Calculations on PuSn3 (Pm-3m) with r²SCAN yield a states at the Fermi level of 0.93 per eV per atom.
With r²SCAN+U, we obtain for NiPtGeO6 (P-31c) a states at the Fermi level of 0.27 per eV per atom.
Calculations on Au3Ca4Sn (Pmm2, #25) with r²SCAN yield a states at the Fermi level of 0.49 per eV per atom.
Calculations on Y3Rh2Pd (P4/mmm) with r²SCAN yield a states at the Fermi level of 0.55 per eV per atom.
Calculations on Ba3Cd2Sb4 (C2/m, #12) with r²SCAN+rVV10 yield a states at the Fermi level of 0.11 per eV per atom.
With r²SCAN, we obtain for Ga3RuSc (Pm-3m, #221) a states at the Fermi level of 0.26 per eV per atom.
Calculations on pentlandite-type Co8FeS8 with r²SCAN yield a states at the Fermi level of 0.34 per eV per atom.
Calculations on MgNi2Y (Amm2, #38) with r²SCAN yield a states at the Fermi level of 0.57 per eV per atom.